Relaxed structures from a DFT study of Cd on Si's site at the Frank partial of interstitial type in Si (Fd-3m)

They can include metastable forms and reference structures, such as a clean host or a free molecule. Learned potentials proposed many of the starting structures, and made any amorphous part.

The defect in the dipole's cell (CdSi623, charge +2), relaxed in r2SCAN:
624
Lattice="20.0514 -20.3168 -0.0005 20.2121 20.3168 -0.0013 0 0 15.3992" pbc="T T T"
Si 25.357 -12.39 0.022
Si 18.649 -9.756 0.02
Si 14.119 -9.159 0.008
Si 20.899 -9.007 0.038
Si 14.138 -6.768 0.044
Si 25.564 6.791 0.031
Si 18.799 9.013 0.035
Si 25.58 9.183 -0.002
Si 21.047 9.765 0.014
Si 14.335 12.384 0.022
Si 25.371 -10.045 0.054
Si 27.66 -9.523 0.093
Si 27.654 -7.138 0.103
Si 20.928 -6.655 0.072
Si 29.917 -6.55 0.104
Si 23.21 -5.969 0.087
Si 16.373 -5.896 0.065
Si 29.957 -4.141 0.13
Si 23.26 -3.592 0.118
Si 16.388 -3.517 0.113
Si 25.558 -2.899 0.134
Si 11.802 -2.813 0.12
Si 18.668 -2.738 0.118
Si 21.044 2.748 0.112
Si 27.921 2.851 0.098
Si 23.322 3.529 0.098
Si 16.455 3.597 0.131
Si 23.332 5.911 0.054
Si 16.497 5.972 0.093
Si 9.773 6.557 0.128
Si 18.776 6.663 0.071
Si 12.041 7.135 0.112
Si 12.035 9.519 0.093
Si 14.324 10.041 0.055
Si 25.608 -0.484 0.205
Si 18.722 -0.368 0.178
Si 21.001 0.376 0.17
Si 14.166 2.891 0.162
Si 9.756 4.158 0.176
Si 27.902 0.343 0.317
Si 14.178 0.471 0.273
Si 11.915 -0.297 0.425
Si 8.294 -1.34 1.476
Si 6.006 -1.135 1.603
Si 33.766 -1.128 1.728
Si 5.95 1.128 1.67
Si 33.776 1.145 1.706
Si 31.548 1.522 1.658
Si 3.839 1.959 1.748
Si 37.784 1.978 1.741
Si 22.074 18.349 1.74
Si 19.724 -19.145 1.761
Si 17.55 -15.995 1.849
Si 6.381 -4.766 1.843
Si 8.501 -3.636 1.842
Si 35.87 -1.96 1.79
Si 22.126 16.007 1.839
Si 19.923 19.158 1.762
Si 24.112 -16.056 1.88
Si 19.748 -15.202 1.865
Si 13.1 -13.163 1.884
Si 26.439 -13.248 1.947
Si 19.75 -12.87 1.904
Si 15.279 -12.207 1.899
Si 21.986 -12.141 1.924
Si 15.283 -9.855 1.931
Si 10.808 -9.569 1.895
Si 17.509 -9.007 1.949
Si 10.858 -7.189 1.891
Si 33.35 -4.787 1.937
Si 35.639 -4.262 1.886
Si 31.219 3.775 1.897
Si 6.36 4.742 1.905
Si 33.335 4.84 1.862
Si 28.839 7.223 1.885
Si 22.196 9.027 1.941
Si 28.887 9.602 1.891
Si 24.422 9.889 1.92
Si 17.705 12.146 1.921
Si 24.43 12.246 1.887
Si 19.94 12.877 1.898
Si 26.611 13.225 1.867
Si 19.933 15.208 1.859
Si 28.738 -10.441 2.023
Si 22.01 -9.805 1.96
Si 24.288 -9.179 1.981
Si 30.998 -7.49 2.02
Si 24.314 -6.814 2.011
Si 17.527 -6.647 1.986
Si 26.597 -6.198 2.031
Si 12.981 -6.029 1.972
Si 19.79 -5.875 2
Si 12.97 -3.594 2.035
Si 19.826 -3.513 2.036
Si 22.119 -2.785 2.045
Si 15.232 -2.737 2.045
Si 24.486 2.751 2.023
Si 19.889 3.525 2.033
Si 26.739 3.619 2.012
Si 19.919 5.888 1.997
Si 26.723 6.056 1.959
Si 13.107 6.202 2.041
Si 22.18 6.665 1.976
Si 15.39 6.816 2.015
Si 8.695 7.494 2.038
Si 15.411 9.179 1.983
Si 17.686 9.81 1.958
Si 10.956 10.442 2.019
Si 13.264 13.216 1.965
Si 26.649 -3.79 2.056
Si 28.931 -3.137 2.096
Si 22.171 -0.41 2.083
Si 17.578 0.418 2.11
Si 24.457 0.351 2.113
Si 17.6 2.794 2.057
Si 10.79 3.152 2.135
Si 13.071 3.795 2.077
Si 15.31 -0.342 2.169
Si 28.882 -0.692 2.381
Si 10.874 0.715 2.425
Si 8.819 -0.07 3.34
Si 30.906 0.111 3.365
Si 5.026 -1.924 3.55
Si 32.556 -1.577 3.64
Si 7.144 1.595 3.592
Si 34.729 1.948 3.631
Si 20.745 -18.34 3.692
Si 2.868 -1.157 3.657
Si 36.864 -1.146 3.707
Si 2.833 1.159 3.674
Si 36.863 1.17 3.703
Si 18.943 18.342 3.706
Si 20.824 -15.997 3.786
Si 23.043 -15.26 3.807
Si 16.474 -15.22 3.785
Si 16.436 -12.897 3.821
Si 23.075 -12.944 3.846
Si 18.648 -12.093 3.835
Si 11.957 -10.217 3.825
Si 9.709 -6.537 3.806
Si 5.178 -4.214 3.758
Si 9.728 -4.146 3.791
Si 32.262 -3.872 3.827
Si 7.438 3.882 3.827
Si 29.953 4.219 3.814
Si 34.522 4.24 3.776
Si 29.977 6.597 3.817
Si 32.123 7.737 3.808
Si 25.58 9.185 3.848
Si 27.738 10.257 3.816
Si 21.051 12.106 3.826
Si 27.784 12.622 3.797
Si 16.62 12.943 3.848
Si 23.262 12.92 3.807
Si 23.222 15.241 3.77
Si 16.65 15.257 3.812
Si 18.868 16 3.786
Si 25.357 -12.389 3.872
Si 25.373 -10.044 3.904
Si 18.652 -9.752 3.871
Si 27.661 -9.519 3.944
Si 14.12 -9.157 3.859
Si 20.901 -9.005 3.888
Si 14.139 -6.766 3.894
Si 20.928 -6.654 3.922
Si 23.207 -5.967 3.937
Si 16.374 -5.895 3.915
Si 27.903 2.848 3.949
Si 23.323 3.528 3.943
Si 23.332 5.909 3.902
Si 16.497 5.972 3.942
Si 18.776 6.663 3.919
Si 25.563 6.792 3.879
Si 18.8 9.014 3.885
Si 12.035 9.519 3.942
Si 21.047 9.766 3.863
Si 14.327 10.031 3.913
Si 14.343 12.37 3.886
Si 27.659 -7.134 3.953
Si 29.926 -6.554 3.961
Si 29.945 -4.152 3.998
Si 23.257 -3.591 3.968
Si 16.389 -3.516 3.961
Si 25.546 -2.882 3.986
Si 11.802 -2.814 3.97
Si 18.669 -2.738 3.964
Si 18.73 -0.367 4.019
Si 21.013 0.376 4.005
Si 21.045 2.748 3.959
Si 14.166 2.89 4.01
Si 16.454 3.597 3.979
Si 9.755 4.157 4.027
Si 9.772 6.556 3.978
Si 12.04 7.135 3.962
Si 25.546 -0.459 4.086
Si 14.177 0.47 4.121
Si 27.804 0.324 4.216
Si 11.915 -0.298 4.273
Si 8.29 -1.34 5.325
Si 31.402 1.369 5.34
Si 6.001 -1.135 5.455
Si 5.939 1.128 5.524
Si 33.686 1.157 5.499
Si 19.77 -19.147 5.636
Si 35.852 -1.953 5.624
Si 33.747 -1.108 5.567
Si 3.824 1.957 5.607
Si 37.846 1.987 5.631
Si 22.089 18.345 5.6
Si 19.942 19.157 5.628
Si 24.11 -16.058 5.731
Si 17.565 -15.988 5.707
Si 19.758 -15.198 5.72
Si 13.083 -13.196 5.728
Si 15.266 -12.225 5.747
Si 10.808 -9.565 5.747
Si 10.858 -7.186 5.742
Si 6.38 -4.764 5.694
Si 35.631 -4.256 5.73
Si 8.5 -3.636 5.692
Si 31.192 3.667 5.695
Si 33.31 4.793 5.702
Si 28.828 7.24 5.744
Si 28.882 9.615 5.747
Si 24.428 12.248 5.736
Si 26.609 13.227 5.716
Si 19.939 15.206 5.715
Si 22.132 16.004 5.693
Si 26.437 -13.249 5.797
Si 19.755 -12.867 5.757
Si 21.989 -12.14 5.775
Si 15.276 -9.868 5.781
Si 22.011 -9.805 5.811
Si 24.287 -9.179 5.831
Si 17.504 -9.014 5.799
Si 17.522 -6.653 5.836
Si 12.981 -6.028 5.822
Si 19.784 -5.88 5.85
Si 33.333 -4.739 5.753
Si 6.358 4.741 5.755
Si 19.918 5.888 5.846
Si 26.716 6.058 5.81
Si 22.178 6.665 5.823
Si 22.195 9.028 5.79
Si 15.414 9.173 5.837
Si 17.688 9.807 5.81
Si 24.42 9.892 5.768
Si 17.709 12.143 5.775
Si 19.943 12.875 5.751
Si 13.256 13.248 5.797
Si 28.739 -10.441 5.872
Si 31 -7.495 5.874
Si 24.31 -6.816 5.86
Si 26.591 -6.2 5.879
Si 26.629 -3.792 5.905
Si 12.971 -3.593 5.884
Si 19.819 -3.517 5.886
Si 22.107 -2.787 5.895
Si 15.232 -2.737 5.894
Si 22.133 -0.411 5.944
Si 17.599 2.793 5.904
Si 24.471 2.751 5.877
Si 19.886 3.524 5.88
Si 26.726 3.62 5.861
Si 13.072 3.794 5.927
Si 13.108 6.201 5.89
Si 15.392 6.812 5.867
Si 8.694 7.493 5.887
Si 10.957 10.439 5.87
Si 28.907 -3.146 5.951
Si 15.311 -0.342 6.015
Si 17.58 0.418 5.953
Si 24.398 0.354 5.979
Si 10.79 3.152 5.985
Si 28.823 -0.703 6.219
Si 10.877 0.714 6.274
Si 8.823 -0.071 7.187
Si 30.86 0.083 7.173
Si 5.027 -1.925 7.406
Si 7.15 1.595 7.437
Si 34.656 1.944 7.448
Si 32.53 -1.582 7.473
Si 2.869 -1.157 7.52
Si 36.838 -1.145 7.549
Si 2.833 1.157 7.545
Si 36.806 1.171 7.529
Si 20.745 -18.342 7.578
Si 20.825 -15.999 7.643
Si 16.465 -15.226 7.635
Si 5.179 -4.215 7.611
Si 9.729 -4.144 7.64
Si 29.96 4.182 7.633
Si 34.507 4.237 7.623
Si 27.782 12.628 7.648
Si 23.223 15.24 7.625
Si 18.861 16.004 7.634
Si 18.924 18.347 7.556
Si 23.044 -15.26 7.66
Si 16.429 -12.904 7.67
Si 23.074 -12.946 7.698
Si 25.356 -12.391 7.723
Si 18.642 -12.097 7.685
Si 11.957 -10.226 7.673
Si 18.648 -9.756 7.721
Si 14.118 -9.162 7.708
Si 20.897 -9.009 7.738
Si 14.137 -6.77 7.744
Si 9.708 -6.535 7.655
Si 32.253 -3.877 7.672
Si 7.439 3.883 7.676
Si 29.983 6.574 7.65
Si 25.555 6.798 7.727
Si 32.122 7.725 7.654
Si 18.801 9.012 7.737
Si 25.576 9.189 7.697
Si 21.049 9.764 7.714
Si 27.732 10.265 7.668
Si 21.052 12.104 7.68
Si 14.337 12.388 7.721
Si 16.618 12.947 7.696
Si 23.263 12.919 7.66
Si 16.644 15.263 7.657
Si 25.371 -10.047 7.754
Si 27.659 -9.522 7.792
Si 27.654 -7.138 7.801
Si 20.922 -6.658 7.772
Si 29.921 -6.559 7.81
Si 23.201 -5.971 7.787
Si 16.371 -5.898 7.765
Si 29.936 -4.158 7.842
Si 23.244 -3.596 7.818
Si 16.385 -3.519 7.812
Si 25.528 -2.887 7.835
Si 11.803 -2.813 7.819
Si 18.664 -2.74 7.815
Si 21.035 2.748 7.809
Si 27.891 2.838 7.793
Si 23.309 3.533 7.792
Si 16.457 3.594 7.83
Si 23.325 5.913 7.753
Si 16.499 5.967 7.793
Si 9.773 6.557 7.827
Si 18.777 6.661 7.77
Si 12.042 7.133 7.811
Si 12.037 9.517 7.791
Si 14.325 10.043 7.755
Si 25.512 -0.464 7.93
Si 18.71 -0.369 7.873
Si 20.982 0.376 7.859
Si 14.168 2.89 7.86
Si 9.756 4.157 7.876
Si 14.182 0.47 7.971
Si 11.918 -0.297 8.123
Si 27.766 0.313 8.053
Si 31.381 1.373 9.127
Si 8.297 -1.339 9.175
Si 6.01 -1.135 9.306
Si 33.658 1.154 9.346
Si 33.714 -1.111 9.413
Si 5.957 1.128 9.374
Si 19.699 -19.146 9.495
Si 6.382 -4.764 9.546
Si 8.502 -3.635 9.542
Si 35.825 -1.949 9.47
Si 3.848 1.96 9.458
Si 37.749 1.973 9.494
Si 31.181 3.664 9.534
Si 22.125 16.007 9.543
Si 22.069 18.349 9.453
Si 19.915 19.158 9.483
Si 24.114 -16.056 9.582
Si 17.546 -15.999 9.559
Si 19.745 -15.206 9.571
Si 13.08 -13.204 9.578
Si 26.439 -13.249 9.647
Si 19.745 -12.874 9.608
Si 15.262 -12.23 9.597
Si 21.981 -12.146 9.625
Si 15.273 -9.872 9.631
Si 10.807 -9.569 9.593
Si 17.501 -9.017 9.649
Si 10.858 -7.189 9.59
Si 33.33 -4.743 9.597
Si 35.625 -4.254 9.578
Si 6.361 4.742 9.606
Si 33.302 4.784 9.554
Si 28.829 7.228 9.578
Si 22.195 9.027 9.643
Si 28.882 9.606 9.588
Si 24.42 9.89 9.622
Si 17.705 12.147 9.624
Si 24.429 12.246 9.589
Si 19.94 12.877 9.6
Si 13.255 13.245 9.644
Si 26.61 13.227 9.569
Si 19.932 15.209 9.564
Si 28.738 -10.442 9.721
Si 22.005 -9.811 9.66
Si 24.281 -9.186 9.68
Si 31 -7.501 9.719
Si 24.303 -6.823 9.708
Si 17.52 -6.656 9.686
Si 26.583 -6.21 9.728
Si 12.98 -6.03 9.672
Si 19.781 -5.883 9.7
Si 26.615 -3.805 9.749
Si 12.97 -3.594 9.735
Si 19.814 -3.52 9.737
Si 22.101 -2.79 9.746
Si 15.232 -2.737 9.745
Si 24.458 2.751 9.722
Si 19.887 3.524 9.735
Si 26.71 3.627 9.697
Si 19.918 5.887 9.699
Si 26.711 6.062 9.652
Si 13.108 6.2 9.74
Si 22.178 6.665 9.678
Si 15.391 6.813 9.713
Si 8.695 7.493 9.737
Si 15.413 9.175 9.679
Si 17.687 9.81 9.659
Si 10.958 10.435 9.717
Si 28.889 -3.16 9.79
Si 22.111 -0.413 9.79
Si 17.578 0.417 9.812
Si 24.365 0.354 9.817
Si 17.599 2.792 9.758
Si 10.791 3.152 9.834
Si 13.072 3.794 9.777
Si 15.309 -0.342 9.87
Si 28.786 -0.715 10.027
Si 10.88 0.715 10.123
Si 30.821 0.07 10.939
Si 8.828 -0.073 11.039
Si 5.029 -1.925 11.252
Si 32.494 -1.589 11.325
Si 7.158 1.595 11.291
Si 20.747 -18.342 11.402
Si 2.872 -1.157 11.361
Si 36.793 -1.15 11.411
Si 2.836 1.157 11.378
Si 36.705 1.165 11.413
Si 34.513 1.898 11.372
Si 18.891 18.349 11.411
Si 20.823 -15.999 11.49
Si 23.042 -15.26 11.509
Si 16.445 -15.243 11.486
Si 16.416 -12.917 11.521
Si 23.073 -12.946 11.547
Si 18.631 -12.105 11.535
Si 11.956 -10.223 11.521
Si 9.709 -6.538 11.505
Si 5.177 -4.215 11.46
Si 9.73 -4.146 11.49
Si 32.248 -3.889 11.515
Si 7.44 3.883 11.527
Si 29.945 4.194 11.468
Si 34.483 4.208 11.48
Si 29.981 6.582 11.493
Si 32.119 7.728 11.5
Si 25.58 9.184 11.549
Si 27.739 10.255 11.517
Si 21.05 12.106 11.528
Si 27.785 12.62 11.497
Si 23.262 12.919 11.509
Si 16.614 12.95 11.546
Si 23.222 15.241 11.472
Si 16.636 15.267 11.509
Si 18.854 16.005 11.484
Si 25.355 -12.392 11.572
Si 25.37 -10.048 11.603
Si 18.643 -9.763 11.571
Si 27.657 -9.525 11.641
Si 14.117 -9.161 11.557
Si 20.893 -9.013 11.588
Si 27.652 -7.143 11.649
Si 14.137 -6.77 11.594
Si 20.92 -6.662 11.622
Si 23.199 -5.976 11.637
Si 16.372 -5.898 11.615
Si 27.873 2.855 11.626
Si 23.331 5.911 11.606
Si 16.497 5.972 11.643
Si 18.776 6.662 11.621
Si 25.562 6.792 11.581
Si 18.8 9.013 11.586
Si 12.036 9.517 11.642
Si 21.047 9.765 11.564
Si 14.326 10.034 11.6
Si 14.338 12.375 11.563
Si 29.92 -6.572 11.654
Si 29.934 -4.176 11.673
Si 23.242 -3.601 11.669
Si 16.386 -3.518 11.663
Si 25.528 -2.898 11.684
Si 11.802 -2.813 11.67
Si 18.665 -2.74 11.668
Si 18.719 -0.369 11.73
Si 20.996 0.376 11.722
Si 21.041 2.748 11.664
Si 14.167 2.89 11.711
Si 23.318 3.53 11.65
Si 16.455 3.597 11.681
Si 9.758 4.158 11.726
Si 9.774 6.557 11.676
Si 12.041 7.133 11.661
Si 25.473 -0.478 11.756
Si 27.696 0.339 11.823
Si 14.179 0.471 11.823
Si 11.917 -0.297 11.974
Si 31.092 1.334 12.935
Si 8.296 -1.342 13.025
Si 6.008 -1.135 13.153
Si 5.951 1.128 13.22
Si 19.727 -19.149 13.318
Si 35.756 -1.933 13.332
Si 33.603 -1.15 13.321
Si 33.416 1.114 13.271
Si 3.84 1.959 13.3
Si 37.787 1.973 13.306
Si 22.076 18.346 13.294
Si 19.925 19.157 13.317
Si 24.113 -16.057 13.43
Si 17.549 -16 13.403
Si 19.746 -15.204 13.418
Si 13.067 -13.206 13.428
Si 15.253 -12.233 13.446
Si 10.808 -9.569 13.444
Si 10.858 -7.189 13.44
Si 6.382 -4.767 13.394
Si 33.332 -4.774 13.435
Si 35.616 -4.248 13.428
Si 8.501 -3.638 13.392
Si 31.143 3.648 13.375
Si 33.278 4.778 13.397
Si 28.841 7.221 13.436
Si 28.887 9.6 13.441
Si 24.429 12.246 13.437
Si 19.939 12.878 13.449
Si 26.611 13.224 13.417
Si 19.931 15.209 13.411
Si 22.126 16.005 13.391
Si 26.438 -13.249 13.496
Si 19.748 -12.872 13.455
Si 21.984 -12.142 13.474
Si 15.271 -9.874 13.48
Si 22.009 -9.807 13.51
Si 24.287 -9.181 13.53
Si 17.5 -9.018 13.498
Si 17.521 -6.655 13.536
Si 12.98 -6.029 13.521
Si 6.36 4.741 13.455
Si 19.918 5.888 13.548
Si 26.723 6.056 13.508
Si 22.179 6.665 13.527
Si 22.195 9.027 13.492
Si 15.411 9.179 13.531
Si 17.686 9.809 13.507
Si 24.421 9.889 13.471
Si 17.705 12.145 13.471
Si 13.255 13.223 13.483
Si 28.737 -10.443 13.571
Si 30.995 -7.5 13.572
Si 24.311 -6.816 13.557
Si 26.596 -6.203 13.577
Si 19.784 -5.882 13.551
Si 26.644 -3.792 13.597
Si 12.97 -3.594 13.585
Si 19.819 -3.518 13.588
Si 28.933 -3.134 13.608
Si 22.11 -2.789 13.599
Si 15.232 -2.737 13.595
Si 24.48 2.749 13.58
Si 17.599 2.794 13.608
Si 19.887 3.525 13.586
Si 26.737 3.619 13.565
Si 13.072 3.795 13.627
Si 13.108 6.202 13.59
Si 15.39 6.816 13.565
Si 8.694 7.492 13.586
Si 10.955 10.435 13.569
Si 28.802 -0.672 13.688
Si 22.144 -0.412 13.654
Si 15.309 -0.342 13.72
Si 24.418 0.35 13.688
Si 17.578 0.418 13.662
Si 10.791 3.153 13.685
Si 10.878 0.716 13.974
Si 8.824 -0.072 14.888
Si 5.028 -1.925 15.1
Si 7.153 1.595 15.138
Si 34.583 1.932 15.124
Si 20.748 -18.342 15.243
Si 2.871 -1.158 15.207
Si 36.811 -1.148 15.237
Cd 30.752 0.086 15.177
Si 2.836 1.157 15.225
Si 36.752 1.17 15.205
Si 18.905 18.35 15.241
Si 20.824 -15.999 15.336
Si 16.449 -15.233 15.329
Si 5.178 -4.215 15.308
Si 9.729 -4.147 15.34
Si 32.517 -1.728 15.29
Si 34.485 4.23 15.315
Si 27.785 12.62 15.346
Si 23.222 15.241 15.32
Si 18.855 16.006 15.331
Si 23.043 -15.259 15.357
Si 16.424 -12.907 15.366
Si 23.074 -12.945 15.396
Si 18.638 -12.099 15.382
Si 11.958 -10.221 15.372
Si 9.709 -6.538 15.355
Si 32.297 -3.993 15.396
Si 7.439 3.883 15.376
Si 29.988 4.176 15.359
Si 29.995 6.57 15.353
Si 32.123 7.732 15.357
Si 27.739 10.255 15.366
Si 21.051 12.106 15.376
Si 16.615 12.948 15.392
Si 23.262 12.919 15.358
Si 16.638 15.264 15.353
